Q: What does HSE06 give for MgZnTi2O6 (R3)?
A: The highest vibration at Γ, without the longitudinal shift, in HSE06 is 722 cm⁻¹, the strength of the strongest infrared line in HSE06 is 2328 km/mol per formula unit, the strength per volume of all the infrared lines in HSE06 is 113.68 km/mol per Å³ and the share of the strongest infrared line in the strength of all, in HSE06 is 20 %.

Q: What does r2SCAN give for GdPd (Cmcm) (remark: the magnetic order is undecided)?
A: The magnetic moment is 3.71 μB per atom.

Q: What does r2SCAN, with independent particles give for Nd11Ru4In9 (Cmmm)?
A: The film's extinction coefficient k at 193 nm is 2.05, the film's refractive index n at 193 nm is 1.07 and the thickness for an optical density of 3 at 193 nm is 55 nm.

Q: What does r2SCAN+U with independent particles and r2SCAN+U's gap give for Na3Cu2FeO6 (C2/m)?
A: The spread of the onset of absorption between polarisations is 0.89 eV, the electronic permittivity by independent particles is 12.20, the absorption coefficient at 589 nm is 9.19 per μm and the limiting solar efficiency of a film 30 nm thick is 0.031 %.

Q: What does PBEsol give for Nb3Cr3N (Fd-3m) (wavelength: 633, thickness: 10)?
A: The mean absorption of a small sphere in water from 400 to 700 nm is 9.8 μm² per μm³, the mean absorption of a small sphere in water from 700 to 1350 nm is 3.01 μm² per μm³ and the mean ε2 of the transitions between bands from 800 to 2500 nm is 63.8.

Task: estimate the r2SCAN+rVV10 result for the (0001) surface of BiInS2 (R-3m).
Answer: surface energy 0.28 J/m²

Task: estimate the r2SCAN result for TiTa4 (R-3m).
Answer: formation energy 0.04 eV per atom

Q: What does r2SCAN with independent particles and HSE06's gap, at long wavelengths give for jeppeite (K2Ti6O13) (gap: HSE06, wavelength: 589, thickness: 500)?
A: The long-wave refractive index by independent particles is 2.10 and the long-wave birefringence by independent particles is 0.107.

Q: What does HSE06 give for Cu2CdSiTeSe3 (Cm)?
A: The calculated band gap is 1.42 eV.

Q: What does r2SCAN's bands fitted to HSE06's (with spin-orbit coupling) give for Sc2SeS2 (Immm)?
A: The band gap of the bands used, in HSE06 with spin-orbit coupling is 2.08 eV.

Q: What does r2SCAN give for Nd6Zn5 (Immm)?
A: The bulk modulus is 48 GPa.

Q: What does r2SCAN give for ScCu2Si2 (I4/mmm)?
A: The shear modulus is 74 GPa and the Young's modulus is 188 GPa.

Task: estimate the G0W0 from r2SCAN result for Mg4AuSn (Pnma).
Answer: lifetime of electrons at 2 eV by G0W0 11.0 fs, inelastic mean free path of electrons at 2 eV by G0W0 7.5 nm, inelastic mean free path of electrons at 5 eV by G0W0 1.6 nm, lifetime of holes at 2 eV by G0W0 5.7 fs and inelastic mean free path of holes at 2 eV by G0W0 3.7 nm

Task: estimate the HSE06 result for K3NO4 (Pnma).
Answer: calculated least direct gap 5.41 eV, density 2.60 g/cm³ and energy above competing phases -57 meV/atom

Q: What does r2SCAN give for Ca3Cu4Zn4 (Immm)?
A: The volume is 18.4 Å³ per atom.

Q: What does r2SCAN give for Ca2ScPt7P3 (I-4m2)?
A: The density is 11.87 g/cm³, the energy above competing phases is -61 meV/atom, the cohesive energy is 5.62 eV/atom and the states at Fermi level is 0.29 per eV per atom.

Q: What does DD-RSH-CAM with spin-orbit coupling give for Sn3GeO8 (P3221)?
A: The calculated excess of the least direct gap over the band gap by DD-RSH-CAM is 0.00 eV.

Task: estimate the r2SCAN result for Ag2MgGeS4 (Pc) (temperature: 300).
Answer: lattice thermal conductivity in its best direction at 300 K by the Boltzmann equation in r2SCAN 0.64 W/(m K), mean lattice thermal conductivity with one isotope of each element at 300 K by the Boltzmann equation in r2SCAN 0.59 W/(m K), share of the heat-carrying phonons' scattering that is by four-phonon collisions at 300 K by the Boltzmann equation in r2SCAN 25.8 %, free path beyond which half of the heat is carried at 300 K by the Boltzmann equation in r2SCAN 16.8 nm, lattice thermal conductivity along a at 300 K by the Boltzmann equation in r2SCAN 0.63 W/(m K) and lattice thermal conductivity along b at 300 K by the Boltzmann equation in r2SCAN 0.54 W/(m K)

Task: estimate the r2SCAN+rVV10 result for the (102) surface of Cu3GaTe4 (I-42m).
Answer: surface energy 0.57 J/m²

Task: estimate the r2SCAN result for NiAs-type MoN (P63/mmc).
Answer: density 9.16 g/cm³, energy above competing phases 59 meV/atom, cohesive energy 5.69 eV/atom and states at Fermi level 0.45 per eV per atom
In experiments on MoN (hexagonal), the density is 9.2 g/cm³ (298 K).

Q: What does strained cells' stresses (r2SCAN) give for skutterudite Sn3Ir2S3 (R-3)?
A: The longitudinal modulus, as AMSET was given it is 203 GPa.

Q: What does r2SCAN give for orthorhombic Lu2W3O12?
A: The formation energy is -2.83 eV per atom.

Q: What does r2SCAN give for La3BiTe2 (Cmmm)?
A: The width of the hyperbolic range of photon energy is 0.00 eV, the chroma C* is 3, the lightness L* is 58, the redness a* is 1, the yellowness b* is -2 and the least plasma energy over polarisations is 3.54 eV.

Task: estimate the r2SCAN result for Li2SnTeO6(112) surface (Pnn2) (remark: may be polar).
Answer: surface energy 1.34 J/m²